formula & method & remark & Vt shift [V] & increase in total thickness (Δd) [Å] & energy difference ΔE per cation relative to the parent oxide crystal [eV] \\
\hline
a-SiO₂/a-HfO₂ heterostructure with a ternary oxide interlayer of 75 cation% V and 25 cation% Zr & r2SCAN & a learned potential made the glass & -0.141 & 3.39 & -0.094 \\